Calculated properties

The reaction Ga(C2H5)3(g) → Ga(C2H5)2* + C2H5* (dissociative adsorption) at the two atoms of one dimer (bare Si and bare Si) on 2×1-reconstructed Si(001), otherwise H-terminated (surface supercell of 2.36 nm²) was studied in HSE06-D3(BJ)//r²SCAN+rVV10 with a ωB97M-V cluster correction (remark: not checked against measurements), where its adsorption energy before reaction (negative if bound) equals -1.04 eV and its reaction energy with the separated reactants as the zero of energy, to the product equals -3.25 eV. The reaction O-MoOCl3* + NH3 → O-MoOCl2(NH2)* + HCl (co-reactant's ligand exchange; following O-H* + MoOCl4 → O-MoOCl3* + HCl; the grafted Mo is bonded to one O of the surface) on α-cristobalite SiO2(101) with 4.9 single Si-OH groups per nm² (surface supercell of 1.63 nm²) was studied in rev-vdW-DF2//r²SCAN+rVV10 (remark: not checked against measurements), where its adsorption energy before reaction (negative if bound) equals -1.04 eV, its energy of reaction between isolated reactants and isolated products equals 0.61 eV and its E_rxn at the most stable site found (separated products vs. separated reactants) equals 0.24 eV.